Calculations on the third transition state in the aqueous cleavage of the Si-O bond of Si(OH)3-OSi(OH)3 (a cluster model of SiO2) by HF (4 further explicit waters, etchant at 1 mol/L, associative path; at this point: Si-O breaks) with ωB97M-V/SMD//B3LYP-D4 yield a Si(central)–O(leaving) Wiberg index of 0.21, an intrinsic atomic orbital partial charge on the central silicon atom of 1.95 e and an IAO charge q(O) of the leaving atom of -0.88 e.

With ωB97M-V/SMD//B3LYP-D4, we obtain for the first saddle point on the reaction path for Si–O bond rupture by H3PO4 in water-solvated SiF3-OSi(OH)3 (cluster model for SiO2) (2 further explicit waters, etchant at 1 mol/L, associative path; at this point: Si-O forms) a Si(central)–O(leaving) Wiberg index of 0.75, an intrinsic atomic orbital partial charge on the central silicon atom of 2.08 e, an IAO charge q(O) of the leaving atom of -1.02 e and a Wiberg index of the developing Si···O bond of 0.22.